First-principles data

Formula; Space group; Case; Theory; D(E) averaged from about 0.4 eV below to about 0.4 eV above E_F [states/eV per atom]
ScIrRh6; Fm-3m, No. 225; neutral vacancy on the Sc sublattice, supercell of 32 atoms; r2SCAN+SOC; 0.949
Nb3Rh; Fm-3m, No. 225; -; r²SCAN; 0.688
CoNi3Cu2Al6; Amm2, No. 38; -; LDA; 0.392
NbRuIr2; P4/mmm, No. 123; neutral Nb on the Ru site, supercell of 32 atoms; r²SCAN; 0.663